Simulation summary

| formula | space group | system | functional | result |
|---|---|---|---|---|
| Bi₂Ga₂Te₅ | P3̄m1, No. 164 | - | rev-vdW-DF2 | density of states within about 0.2 eV of the Fermi level 0.389 states/eV per atom |
| B19 PtTi | Pmma, No. 51 | +2% biaxial strain in the (100) plane | DFT-r2SCAN | density of states within about 0.2 eV of the Fermi level 0.924 states/eV per atom; mean Fermi velocity 3.169 10⁵ m/s; energy relative to the unstrained cell 11.88 meV/atom; mean in-plane stress, positive in tension 5.930 GPa |